{"compound": "Ba4Co2Ag2CN", "space_group": "I4/mmm", "method": "DFT (LDA)", "remark": "doubtful: it includes the strain energy of another functional's geometry", "ΔE_mix vs. P4/mmm Ba2CoAgN and P4/mmm Ba2CoAgC [meV atom⁻¹]": -11.97}